{"compound": "ferroelectric lithium niobate", "space_group": "R3c", "system": "Cu interstitial defect (Cu_i)", "method": "DD-RSH-CAM", "remark": "a lower state may be missing; less sure for a partly filled d or f shell; the guest may have taken a host atom's site; this method missed its lab check", "(2+/+) charge transition level above the VBM [eV]": 4.82, "(2+/+) charge transition level below the CBM [eV]": 1.48, "(+/0) charge transition level above the VBM [eV]": 5.25, "(+/0) charge transition level below the CBM [eV]": 1.05}
{"compound": "Al7BN8", "space_group": "Cm", "system": "substitutional Mo on the B site (MoB), an ordered alloy", "method": "DD-RSH-CAM", "remark": "less sure for a partly filled d or f shell", "(3+/2+) charge transition level above the VBM [eV]": 1.19, "(3+/2+) charge transition level below the CBM [eV]": 4.72, "(2+/+) charge transition level above the VBM [eV]": 1.70, "(2+/+) charge transition level below the CBM [eV]": 4.22, "(+/0) charge transition level above the VBM [eV]": 3.72, "(+/0) charge transition level below the CBM [eV]": 2.20}
{"compound": "β-gallium(III) oxide", "system": "As interstitial defect (As_i)", "method": "DFT-HSE06", "remark": "a lower state may be missing; an unsure finite-size correction; the host's gap may be too narrow; this method missed its lab check", "(5+/3+) charge transition level above the VBM [eV]": 2.02, "(5+/3+) charge transition level below the CBM [eV]": 2.21}
{"compound": "N_O in amorphous In-Ga-Zn-O (In:Ga:Zn = 3:1:2)", "system": "at an O site originally bonded to Ga at 1.95 Å, In at 2.08 Å, In at 2.19 Å, In at 2.27 Å", "method": "DFT-r2SCAN", "remark": "a learned potential made the glass; not checked against measurements, and a related check on crystals missed; one site in one model", "(+/−) charge transition level above the VBM [eV]": 0.76}
{"compound": "alpha-quartz silica", "system": "Ga-H pair (Ga_Si–H_i), net spin 1 μB at charge +1 and 0 μB at charge 0", "method": "DFT-HSE06", "(+/0) charge transition level above the VBM [eV]": 0.23, "(+/0) charge transition level below the CBM [eV]": 7.59}
{"compound": "zircon-type hafnium silicate", "system": "substitutional Sb on the Si site (SbSi)", "method": "r2SCAN with HSE06 band edges", "remark": "a charge may not be stable; the host's gap may be too narrow; this method missed its lab check", "(+/0) charge transition level above the VBM [eV]": 3.76, "(+/0) charge transition level below the CBM [eV]": 3.49, "(0/−) charge transition level above the VBM [eV]": 3.93, "(0/−) charge transition level below the CBM [eV]": 3.32}
{"compound": "Ru_Mo–V_S complex in free-standing monolayer 2H-MoS2", "method": "rev-vdW-DF2", "remark": "such values missed their lab check", "(+/0) charge transition level above the VBM [eV]": 0.22, "(+/0) charge transition level below the CBM [eV]": 1.50, "(+1/0) charge transition level relative to the vacuum level [eV]": -5.94, "(0/−) charge transition level above the VBM [eV]": 1.62, "(0/−) charge transition level below the CBM [eV]": 0.11, "(0/-1) charge transition level relative to the vacuum level [eV]": -4.54}
{"compound": "Cu interstitial in a-Zr2Al2O7", "system": "mean over cells' lowest sites", "method": "DD-PBE0 on r2SCAN geometries", "remark": "not checked against measurements; a learned potential made the glass; charge or spin leaves the guest in some cells", "(+/−) charge transition level above the VBM [eV]": 4.63}
{"compound": "monoclinic hafnia", "space_group": "P2_1/c", "system": "substitutional Te on the O site (TeO), in its lowest form at each charge", "method": "DFT-r2SCAN", "remark": "not checked against measurements", "(2+/0) charge transition level above the VBM [eV]": 2.13, "dε(+2/0)/dP, referenced to the VBM [meV/GPa]": -4, "pressure coefficient of the (+2/0) transition level relative to the conduction band, as depth below the CBM [meV/GPa]": 9}
{"compound": "α-beryllium oxide", "system": "substitutional Ta on the Be site (TaBe)", "method": "DD-RSH-CAM", "remark": "spin-orbit coupling matters here, and is left out; less sure for a partly filled d or f shell; a charge may not be stable; an unsure finite-size correction; the host's gap may be too wide", "(4−/5−) charge transition level above the VBM [eV]": 11.38, "(4−/5−) charge transition level below the CBM [eV]": 0.29}
{"compound": "indium gallium zinc oxide", "space_group": "R3m", "system": "substitutional Bi on the Zn site (BiZn)", "method": "r2SCAN with HSE06 band edges", "remark": "spin-orbit coupling matters here, and is left out; the host's gap may be too narrow", "(2+/+) charge transition level above the VBM [eV]": 1.10, "(2+/+) charge transition level below the CBM [eV]": 1.93}
{"compound": "fluorine-for-selenium substitution paired with a neighbouring selenium vacancy within the same selenium sublayer of free-standing 1L 2H-WSe2", "method": "rev-vdW-DF2", "remark": "the same atoms are lower as another defect; such values missed their lab check", "(+/0) charge transition level above the VBM [eV]": 0.60, "(+/0) charge transition level below the CBM [eV]": 1.00, "(+1/0) charge transition level relative to the vacuum level [eV]": -4.72, "(0/−) charge transition level above the VBM [eV]": 1.34, "(0/−) charge transition level below the CBM [eV]": 0.25, "(0/-1) charge transition level relative to the vacuum level [eV]": -3.97}
{"compound": "P substituting for Se in free-standing monolayer 1T-HfSe2", "method": "rev-vdW-DF2", "remark": "such values missed their lab check", "(+/−) charge transition level above the VBM [eV]": -0.21, "(+/−) charge transition level below the CBM [eV]": 0.78, "(+1/-1) charge transition level relative to the vacuum level [eV]": -5.91}
{"compound": "beta-Si3N4", "space_group": "P63/m", "system": "Cr on Si's site", "method": "DFT-HSE06", "remark": "less sure for a partly filled d or f shell; the host's gap may be too narrow; this method missed its lab check", "(+/0) charge transition level above the VBM [eV]": 0.51, "(+/0) charge transition level below the CBM [eV]": 5.25, "(0/−) charge transition level above the VBM [eV]": 2.55, "(0/−) charge transition level below the CBM [eV]": 3.22, "(−/2−) charge transition level above the VBM [eV]": 4.16, "(−/2−) charge transition level below the CBM [eV]": 1.61}
{"compound": "4H-SiC", "space_group": "P63mc", "system": "Hg on Si's site, on the hexagonal site of Si, net spin 3 μB at charge +1 and 2 μB at charge 0", "method": "HISS", "remark": "this method missed its lab check", "(+/0) charge transition level above the VBM [eV]": 0.79, "(+/0) charge transition level below the CBM [eV]": 2.89}
{"compound": "hexagonal boron nitride", "system": "O interstitial defect (O_i)", "method": "DD-RSH-CAM", "remark": "a lower state may be missing; this method missed its lab check", "(0/−) charge transition level above the VBM [eV]": 3.32, "(0/−) charge transition level below the CBM [eV]": 3.41, "(−/2−) charge transition level above the VBM [eV]": 3.68, "(−/2−) charge transition level below the CBM [eV]": 3.05}
{"compound": "cubic STO", "system": "substitutional Sn on the Sr site (SnSr)", "method": "r2SCAN with HSE06 band edges", "remark": "the host's gap is unsure", "(2+/0) charge transition level above the VBM [eV]": 2.07, "(2+/0) charge transition level below the CBM [eV]": 1.26}
{"compound": "Zn interstitial in a-MgAl2O4", "system": "mean over cells' lowest sites", "method": "PBEsol on r2SCAN geometries", "remark": "not checked against measurements; a learned potential made the glass", "(2+/0) charge transition level above the VBM [eV]": 2.50}
{"compound": "wurtzite AlN", "space_group": "P63mc", "system": "C on N's site next to Si on Al's site, in its lowest form at each charge", "method": "DD-r2SCAN", "remark": "the pair may not be bound; not checked against measurements", "(2+/+) charge transition level above the VBM [eV]": 0.50, "dε(+2/+1)/dP, referenced to the VBM [meV/GPa]": -11, "pressure coefficient of the (+2/+1) transition level relative to the conduction band, as depth below the CBM [meV/GPa]": 55}
{"compound": "GeSi3", "space_group": "P-4m2", "system": "substitutional Cu on the Ge site (CuGe), an ordered alloy", "method": "DFT-HSE06", "remark": "less sure for a partly filled d or f shell; this method missed its lab check", "(0/−) charge transition level above the VBM [eV]": 0.41, "(0/−) charge transition level below the CBM [eV]": 0.52}
{"compound": "monoclinic ZrO2", "space_group": "P21/c", "system": "interstitial Au", "method": "r2SCAN with HSE06 band edges", "remark": "a lower state may be missing; spin-orbit coupling matters here, and is left out; less sure for a partly filled d or f shell; the carriers may be the host's own; the host's gap may be too narrow", "(+/−) charge transition level above the VBM [eV]": 3.60, "(+/−) charge transition level below the CBM [eV]": 1.61}
{"compound": "α-germanium telluride", "system": "Ar interstitial defect (Ar_i)", "method": "DFT-HSE06", "remark": "the carriers may be the host's own; a charge may not be stable; a lower state may be missing; the guest may have taken a host atom's site; spin-orbit coupling matters here, and is left out; this method missed its lab check", "(0/2−) charge transition level above the VBM [eV]": 0.49, "(0/2−) charge transition level below the CBM [eV]": 0.24}
{"compound": "substitutional Pt on the Te site in freestanding 2H-MoTe2 monolayer", "method": "rev-vdW-DF2", "remark": "such values missed their lab check", "(+/0) charge transition level above the VBM [eV]": -0.19, "(+/0) charge transition level below the CBM [eV]": 1.30, "(+1/0) charge transition level relative to the vacuum level [eV]": -5.27, "(0/−) charge transition level above the VBM [eV]": 1.12, "(0/−) charge transition level below the CBM [eV]": -0.02, "(0/-1) charge transition level relative to the vacuum level [eV]": -3.96}
{"compound": "rutile titanium dioxide", "system": "Ta interstitial defect (Ta_i)", "method": "DD-RSH-CAM", "remark": "a lower state may be missing; spin-orbit coupling matters here, and is left out; less sure for a partly filled d or f shell; an unsure finite-size correction; the guest may have taken a host atom's site; this method missed its lab check", "(5+/4+) charge transition level above the VBM [eV]": 3.41, "(5+/4+) charge transition level below the CBM [eV]": 0.67}